Simulation summary

When the (0001) face of Ta8Sc7N16 (space group #166) is calculated with r2SCAN meta-GGA, the specific surface energy is 0.89 J/m^2. We ran r2SCAN meta-GGA on the (101) face of Sc3Y2O7 (space group #12) and found that its specific surface energy is 1.38 J/m^2. When the (103) face of sodium bismuth disulfide (space group #141) is calculated with r2SCAN meta-GGA, the specific surface energy is 0.34 J/m^2. When the (210) face of Al2NiFe (space group #225) is calculated with r2SCAN meta-GGA, the specific surface energy is 2.23 J/m^2. We ran r2SCAN meta-GGA on the (100) face of In2Pt2Ni4N (space group #123) (no spin) and found that its specific surface energy is 1.48 J/m^2. When the (100) face of IrSr3O6 (space group #14) is calculated with r2SCAN meta-GGA (remark: perhaps lowered by a distortion), the specific surface energy is 1.08 J/m^2. We ran r2SCAN+D4 on the (015) face of chalcostibite copper antimony disulphide and found that its specific surface energy is 0.43 J/m^2. We ran r2SCAN+rVV10 on the (001) surface of Na7Mg8CdOF23 (space group P1) and found that its specific surface energy is 0.90 J/m^2. We ran r2SCAN+rVV10 on the (20-21) face of AlB2-type thorium disilicide and found that its specific surface energy is 1.24 J/m^2. We ran r2SCAN meta-GGA on the (010) face of Ta3IrLa2O12 (space group #2) and found that its specific surface energy is 0.87 J/m^2. We ran r2SCAN meta-GGA on the (011) face of TaZnSr2O5F (space group #7) (remark: may be polar) and found that its specific surface energy is 1.56 J/m^2. We ran r2SCAN meta-GGA on the (150) face of ordered Sn0.1Si0.9 (space group #12) and found that its specific surface energy is 1.24 J/m^2. When the (11-22) surface of CaRu2O6 (space group P-31m) is calculated with r2SCAN meta-GGA, the specific surface energy is 1.02 J/m^2. We ran r2SCAN meta-GGA on the (112) face of Au2Sc (space group #139) and found that its specific surface energy is 1.38 J/m^2. We ran r2SCAN meta-GGA on the (201) face of PtWSi4 (space group #64) and found that its specific surface energy is 1.31 J/m^2. When the (001) surface of PdPt2Ag12Au21 (space group Pmmm) is calculated with RPBE, the specific surface energy is 0.63 J/m^2. When the (130) face of IrCa3N (space group #63) is calculated with r2SCAN meta-GGA, the specific surface energy is 0.66 J/m^2. When the (331) face of RuTiTe (space group #216) is calculated with r2SCAN+rVV10 (remark: may be polar), the specific surface energy is 1.84 J/m^2. When the (001) face of InScMgS4 (space group #115) is calculated with r2SCAN+rVV10, the specific surface energy is 0.66 J/m^2. We ran r2SCAN meta-GGA on the (10-1) face of MoTa2Rb2TeO12 (space group #5) and found that its specific surface energy is 1.19 J/m^2. We ran r2SCAN meta-GGA on the (10-10) face of Al3SbTe6 (space group #163) (remark: may be polar) and found that its specific surface energy is 0.18 J/m^2. When the (10-13) face of Mg3SiTe (space group #186) is calculated with r2SCAN+rVV10 (remark: may be polar), the specific surface energy is 0.67 J/m^2. When the (001) face of Zn2Hg2Se3S (space group #7) is calculated with r2SCAN+rVV10, the specific surface energy is 0.39 J/m^2. We ran r2SCAN meta-GGA on the (010) face of ordered ZnI1.5Br0.5 (space group #36) and found that its specific surface energy is 0.02 J/m^2.